First-principles data

- (111) face of bare copper, ordered monolayer of the amine C18H39N (R-NH2 → RNH2*, R = octadecyl), 4.55 molecules per nm², 1 per cell: rev-vdW-DF2 tail gauche bond count 0 per cell, avg. no. of bonds to substrate 1 per molecule, d(N_mol–Cu_surf) 2.19 Å
- (110) face of bare tungsten, ordered monolayer of the phosphonic acid C8H19O3P (R-PO(OH)2 → RPO3* + H2, R = octyl), 3.54 molecules per nm², 1 per cell: rev-vdW-DF2 tail gauche bond count 0 per cell, avg. no. of bonds to substrate 3 per molecule, average length of the bonds between the molecule's oxygen and surface tungsten 2.07 Å